r2SCAN+rVV10 on r2SCAN geometries run on cubic iridium (Fm-3m, No. 225), cleavage along a (111) plane decorated with O interstitials, 1 O per 4 primitive in-plane unit cells (planar density 3.91 × 10¹⁴ cm⁻²), electrically neutral cell, fracture plane between layers initially 2.22 Å apart (remark: not checked against measurements) finished: rigid ΔW_sep per O atom (doped minus pure crystal) = -2.88 eV, rigid-block cohesive strength estimated at the separation of maximum traction in r2SCAN = 32.6 GPa, relative change in peak traction compared with the pure crystal, estimated at the r2SCAN peak opening = -27.8 %